{"compound": "LuOBr", "space_group": "P4/nmm", "method": "DFT-PBE", "magnetic moment per atom [μ_B/atom]": 0.00}
{"compound": "V4C2N", "space_group": "No. 166", "method": "DFT (r2SCAN)", "magnetic moment per atom [μ_B/atom]": 0.00}
{"compound": "LiOs2P2", "space_group": "No. 139", "method": "DFT (r2SCAN)", "magnetic moment per atom [μ_B/atom]": 0.00}
{"compound": "Li2PdH6", "space_group": "Fm-3m", "method": "DFT (r2SCAN)", "magnetic moment per atom [μ_B/atom]": 0.00}
{"compound": "NaNi5O6", "space_group": "No. 12", "method": "DFT (r2SCAN)", "magnetic moment per atom [μ_B/atom]": 0.08}
{"compound": "AgCrF4", "space_group": "No. 43", "method": "r²SCAN+U", "magnetic moment per atom [μ_B/atom]": 0.00}
{"compound": "IrTe2I", "space_group": "No. 45", "method": "r²SCAN+rVV10", "magnetic moment per atom [μ_B/atom]": 0.00}
{"compound": "CoI6", "space_group": "No. 82", "method": "r²SCAN+U", "remark": "the magnetic order is undecided", "magnetic moment per atom [μ_B/atom]": 0.43}
{"compound": "Li2UPd2", "space_group": "I4/mmm", "method": "DFT (r2SCAN)", "magnetic moment per atom [μ_B/atom]": 0.00}
{"compound": "NiV2F12", "space_group": "R-3", "method": "r²SCAN+U", "remark": "the magnetic order is undecided", "magnetic moment per atom [μ_B/atom]": 0.00}
{"compound": "Li3Ni2Al3O8", "space_group": "No. 166", "method": "DFT (r2SCAN)", "magnetic moment per atom [μ_B/atom]": 0.00}
{"compound": "TlMnFeSe3", "space_group": "No. 20", "method": "DFT (r2SCAN)", "magnetic moment per atom [μ_B/atom]": 0.00}
{"compound": "TiW2Cu", "space_group": "No. 129", "method": "DFT-PBE", "magnetic moment per atom [μ_B/atom]": 0.00}
{"compound": "Co3MnO4", "space_group": "No. 121", "method": "r²SCAN+U", "magnetic moment per atom [μ_B/atom]": 0.50}
{"compound": "BaGeN2", "space_group": "No. 122", "method": "r²SCAN+rVV10", "magnetic moment per atom [μ_B/atom]": 0.00}
{"compound": "Rb3Ni2AuF9", "space_group": "P4/mmm", "method": "r²SCAN+U", "magnetic moment per atom [μ_B/atom]": 0.00}